{"formula": "diamond-cubic Ge", "case": "point defect I_Ge, in the q = +1 charge state", "xc": "r2SCAN meta-GGA", "remark": "rough, as its electronic state depends on the k-points; sensitive to a small gap between the defect's levels", "on-site spring constant k_min of iodine in the most compliant direction [eV/Å²]": 2.6, "on-site force constant of I along the intermediate principal axis [eV/Å²]": 2.6, "maximum principal value of the onsite force-constant tensor Φ_ii of the iodine atom [eV/Å²]": 3.1}